Task: estimate the HSEsol result for Fr2MnI2Cl4 (I4/mmm).
Answer: magnetization M 0.33 μ_B/atom

Task: estimate the DFT-PBEsol result for double perovskite Ba₂HoO₆Sb (remark: not the ground state).
Answer: magnetization M 0.40 μ_B/atom

Q: What does PBEsol+SOC give for FeRh₁₀Ru (C2/m) (remark: not the ground state)?
A: The magnetization M is 0.27 μ_B/atom.

Q: What does LDA (VWN) give for C₄CrNb₃ (Pm-3m) ((001) plane strained biaxially by +2%, remaining dimensions unchanged)?
A: The magnetization M is 0.25 μ_B/atom.

Q: What does DFT-PBEsol give for L21 MnRh₂Ti (fixed MnRh₂Ga cell)?
A: The magnetization M is 1.18 μ_B/atom.

Q: What does rVV10 give for vanadium(IV) selenide (VSe₂) (R-3m)?
A: The magnetization M is 0.25 μ_B/atom.

Q: What does optB88-vdW give for Br₂CoF₂K₂ (C2/m)?
A: The magnetization M is 0.43 μ_B/atom.

Q: What does AM05 give for Fe2RuZn3 (P4/mmm) (on the lattice of Fe2RuAl3)?
A: The magnetization M is 0.82 μ_B/atom.

Q: What does WC give for ClCoCs₂F₅ (I4mm)?
A: The magnetization M is 0.11 μ_B/atom.

Q: What does BEEF-vdW give for CoZnSn2O6 (R3)?
A: The magnetization M is 0.30 μ_B/atom.

Task: estimate the DFT (r2SCAN) result for NiPt₅ (P4/mmm) (remark: doubtful).
Answer: magnetization M 0.51 μ_B/atom

Task: estimate the DFT (LDA) result for Ga₂LaMn₂ (I4/mmm) (remark: not the ground state).
Answer: magnetization M 0.86 μ_B/atom

Task: estimate the r2SCAN+rVV10 result for L12 NiPt₃ (Pm-3m) (remark: doubtful: the run may have ended in a false, metastable or unconverged electronic or spin state).
Answer: magnetization M 0.43 μ_B/atom

Task: estimate the PBEsol+SOC result for HfV4Se10 (P-3m1).
Answer: magnetization M 0.27 μ_B/atom

Q: What does MS1 give for AlO₆RuSr₂ (Fm-3m) (+1% equibiaxial strain in (001)) (remark: not the ground state)?
A: The magnetization M is 0.30 μ_B/atom.

Q: What does MN15-L give for Cu₃Ni (Pm-3m) (fixed NiPt₃ cell)?
A: The magnetization M is 0.02 μ_B/atom.

Task: estimate the DFT (r2SCAN) result for CrGaNbO₈V (Cm).
Answer: magnetization M 0.25 μ_B/atom

Q: What does optB88-vdW give for TiMoS2Te2 (P-6m2)?
A: The magnetization M is 0.03 μ_B/atom.

Task: estimate the HISS result for CoPdAgIn (Pmmm).
Answer: magnetization M 0.48 μ_B/atom

Q: What does DFT-PBEsol give for Cu₂MnSe₄Si (I-42m) (+1.6% equibiaxial strain in (001))?
A: The magnetization M is 0.62 μ_B/atom.

Task: estimate the DFT-PBEsol result for Au₄V (C2/m).
Answer: magnetization M 0.00 μ_B/atom
Measurements on Au4V (I4/m) find a saturation moment per atom of 0.2 μB (0 K, approximate value, ordered alloy).

Q: What does DFT (r2SCAN) give for CuO₇P₂Zn (P1)?
A: The magnetization M is 0.09 μ_B/atom.

Task: estimate the PBEsol+SOC result for Ni₅RuSn₂ (I4/mmm).
Answer: magnetization M 0.17 μ_B/atom

Task: estimate the DFT (r2SCAN) result for AcCuO₆Te (P312) ([11-20]–[0001] shear strain: +3.6%).
Answer: magnetization M 0.22 μ_B/atom